Calculated properties

[r²SCAN+rVV10] unsupported (112) nanosheet comprising 8 cationic layers of t-HfO2 (P42/nmc), 1 oxygen per 36 Å² of each face exchanged for 2 chlorine apiece, indices for lattice parameters 3.6, 3.6 and 5.2 Å (remark: not checked against measurements; it may have no barrier to the lower form; only metastable): mean bond length of Cl bound to 1 cation (at the surface) = 2.33 Å, mean Bader charge of Cl bound to 1 cation (at the surface) = -0.61 e, mean bond length of O bound to 3 cations (at the surface) = 2.08 Å, mean Bader charge of O bound to 3 cations (at the surface) = -1.29 e